Relaxed structures from a DFT study of CCF adsorbed on Ir(100)

They can include metastable forms and reference structures, such as a clean host or a free molecule. Learned potentials proposed many of the starting structures, and made any amorphous part.

A slab (C2FIr80), relaxed in rev-vdW-DF2 with the first 48 atoms held:
83
Lattice="10.9144 0 0 0 10.9144 0 0 0 27.5" pbc="T T F"
Ir 0 0 6
Ir 2.729 0 6
Ir 5.457 0 6
Ir 8.186 0 6
Ir 0 2.729 6
Ir 2.729 2.729 6
Ir 5.457 2.729 6
Ir 8.186 2.729 6
Ir 0 5.457 6
Ir 2.729 5.457 6
Ir 5.457 5.457 6
Ir 8.186 5.457 6
Ir 0 8.186 6
Ir 2.729 8.186 6
Ir 5.457 8.186 6
Ir 8.186 8.186 6
Ir 1.364 1.364 7.929
Ir 4.093 1.364 7.929
Ir 6.822 1.364 7.929
Ir 9.55 1.364 7.929
Ir 1.364 4.093 7.929
Ir 4.093 4.093 7.929
Ir 6.822 4.093 7.929
Ir 9.55 4.093 7.929
Ir 1.364 6.822 7.929
Ir 4.093 6.822 7.929
Ir 6.822 6.822 7.929
Ir 9.55 6.822 7.929
Ir 1.364 9.55 7.929
Ir 4.093 9.55 7.929
Ir 6.822 9.55 7.929
Ir 9.55 9.55 7.929
Ir 0 0 9.859
Ir 2.729 0 9.859
Ir 5.457 0 9.859
Ir 8.186 0 9.859
Ir 0 2.729 9.859
Ir 2.729 2.729 9.859
Ir 5.457 2.729 9.859
Ir 8.186 2.729 9.859
Ir 0 5.457 9.859
Ir 2.729 5.457 9.859
Ir 5.457 5.457 9.859
Ir 8.186 5.457 9.859
Ir 0 8.186 9.859
Ir 2.729 8.186 9.859
Ir 5.457 8.186 9.859
Ir 8.186 8.186 9.859
Ir 1.365 1.359 11.827
Ir 4.093 1.366 11.809
Ir 6.821 1.359 11.83
Ir 9.55 1.365 11.832
Ir 1.355 4.103 11.81
Ir 4.093 4.106 11.815
Ir 6.83 4.102 11.809
Ir 9.55 4.087 11.822
Ir 1.362 6.825 11.812
Ir 4.093 6.827 11.818
Ir 6.823 6.825 11.812
Ir 9.55 6.823 11.813
Ir 1.356 9.544 11.803
Ir 4.092 9.541 11.811
Ir 6.828 9.545 11.803
Ir 9.55 9.557 11.818
Ir 0.005 2.737 13.641
Ir 8.183 2.737 13.641
Ir 2.72 5.473 13.635
Ir 5.466 5.473 13.635
Ir 8.188 5.462 13.636
Ir 10.912 5.462 13.637
Ir 2.719 8.182 13.636
Ir 5.467 8.183 13.636
Ir 8.187 8.186 13.637
Ir 10.913 8.186 13.637
Ir 0.003 10.907 13.641
Ir 8.184 10.908 13.642
Ir 2.729 2.772 13.712
Ir 5.457 2.772 13.713
Ir 2.712 10.895 13.741
Ir 5.471 10.897 13.742
C 4.091 0.852 14.858
C 4.093 2.251 15.196
F 4.093 2.712 16.454

A slab (C2FIr80), relaxed in rev-vdW-DF2 with the first 48 atoms held:
83
Lattice="10.9144 0 0 0 10.9144 0 0 0 27.5" pbc="T T F"
Ir 0 0 6
Ir 2.729 0 6
Ir 5.457 0 6
Ir 8.186 0 6
Ir 0 2.729 6
Ir 2.729 2.729 6
Ir 5.457 2.729 6
Ir 8.186 2.729 6
Ir 0 5.457 6
Ir 2.729 5.457 6
Ir 5.457 5.457 6
Ir 8.186 5.457 6
Ir 0 8.186 6
Ir 2.729 8.186 6
Ir 5.457 8.186 6
Ir 8.186 8.186 6
Ir 1.364 1.364 7.929
Ir 4.093 1.364 7.929
Ir 6.822 1.364 7.929
Ir 9.55 1.364 7.929
Ir 1.364 4.093 7.929
Ir 4.093 4.093 7.929
Ir 6.822 4.093 7.929
Ir 9.55 4.093 7.929
Ir 1.364 6.822 7.929
Ir 4.093 6.822 7.929
Ir 6.822 6.822 7.929
Ir 9.55 6.822 7.929
Ir 1.364 9.55 7.929
Ir 4.093 9.55 7.929
Ir 6.822 9.55 7.929
Ir 9.55 9.55 7.929
Ir 0 0 9.859
Ir 2.729 0 9.859
Ir 5.457 0 9.859
Ir 8.186 0 9.859
Ir 0 2.729 9.859
Ir 2.729 2.729 9.859
Ir 5.457 2.729 9.859
Ir 8.186 2.729 9.859
Ir 0 5.457 9.859
Ir 2.729 5.457 9.859
Ir 5.457 5.457 9.859
Ir 8.186 5.457 9.859
Ir 0 8.186 9.859
Ir 2.729 8.186 9.859
Ir 5.457 8.186 9.859
Ir 8.186 8.186 9.859
Ir 1.364 1.366 11.812
Ir 4.091 1.367 11.812
Ir 6.822 1.37 11.818
Ir 9.552 1.368 11.812
Ir 1.364 4.099 11.818
Ir 4.085 4.087 11.803
Ir 6.822 4.084 11.812
Ir 9.557 4.088 11.804
Ir 1.365 6.822 11.832
Ir 4.094 6.816 11.829
Ir 6.822 6.823 11.809
Ir 9.549 6.816 11.829
Ir 1.365 9.544 11.821
Ir 4.084 9.559 11.809
Ir 6.822 9.563 11.815
Ir 9.559 9.56 11.809
Ir 0.002 0.005 13.637
Ir 2.727 0.005 13.637
Ir 5.448 0.016 13.635
Ir 8.195 0.016 13.634
Ir 0.002 2.729 13.637
Ir 2.727 2.729 13.636
Ir 5.447 2.726 13.636
Ir 8.196 2.726 13.636
Ir 2.731 5.45 13.641
Ir 10.912 5.45 13.641
Ir 2.733 8.194 13.641
Ir 10.911 8.194 13.641
Ir 5.442 5.439 13.741
Ir 8.202 5.439 13.742
Ir 5.458 8.229 13.713
Ir 8.186 8.229 13.712
C 6.821 6.307 14.859
C 6.822 7.707 15.196
F 6.825 8.167 16.454
